compound; system; method; remark; result
W on S's site in free-standing monolayer WSSe (Janus 2H); -; dielectric-dependent range-separated hybrid r²SCAN; -; "favoured charge state q for EF in the middle of the gap 0.00 e; stable charge state, max. 1 e; most negative thermodynamically stable charge -1 e"
surface decomposition of CH₂CHCH₂* to CH₂CCH₂* + H* on the Al termination of θ-CuAl₂(001); -; r²SCAN+rVV10//rev-vdW-DF2; the same calculation in rev-vdW-DF2 missed its lab check; ETS − EIS, with the adsorbed reactant as initial state 1.36 eV
bare W(110); inhibitor layer of isopropanol (bound by iPrOH → C3H7O* + ½ H2), 1.48 nm² cell, 0.7 molecules per nm²; r²SCAN+rVV10; -; "mean O-W bond length to the surface 2.19 Å; mean Q_Bader of a molecule's largest adsorbed fragment -0.66 e; change in the cell's dipole moment from the uninhibited surface (positive if its positive end points outward) 0.52 e Å"
surface scission of the Co–CH₃C(O)CHC(CH₂)O bond, Co(CH₃C(O)CHC(CH₂)O)* → Co* + CH₃C(O)CHC(CH₂)O*, on CoSi(100) with mixed Co/Si termination; -; rev-vdW-DF2; "this method missed its lab check; DFT didn't follow the whole path"; ETS − EIS, with the adsorbed reactant as initial state 1.26 eV